| Crystal | Case | Theory | Energy of the slab's highest occupied state with respect to vacuum prior to reaction [eV] | Slab LUMO energy relative to vacuum before the reaction step [eV] | Highest occupied orbital energy E_HOMO of the reacted slab (vacuum level at zero, any gaseous product desorbed) [eV] | Energy of the slab's lowest unoccupied state relative to the vacuum level after reaction and removal of any gas-phase product [eV] |
|---|---|---|---|---|---|---|
| α-cristobalite SiO2(101) surface with 4.9 single silanol groups/nm² | reaction O-SiH2(NHtBu)* + H → O-SiH(NHtBu)* + H2 (hydrogen abstraction by a radical; following O-H* + SiH2(NHtBu)2 → O-SiH2(NHtBu)* + tBuNH2; the grafted Si is bonded to one O of the surface), 1.63 nm² cell | r2SCAN+rVV10 | -6.45 | -1.18 | -4.89 | -2.57 |